* NaYSi2O4(OH)4 (space group P1): r2SCAN+rVV10 calculated Eg (direct) 6.08 eV
* Rb2CuMnF6 (space group I4/mmm): r2SCAN+U calculated Eg (direct) 0.76 eV
* TlGaTe2 (thallium gallium telluride) (space group I4/mcm, #140): HSEsol calculated Eg (direct) 0.76 eV, ρ 7.36 g/cm³, energy relative to the most stable decomposition products -74 meV atom⁻¹
* AuRbTe2 (space group P4/mbm, #127): HSE06 hybrid DFT calculated Eg (direct) 1.74 eV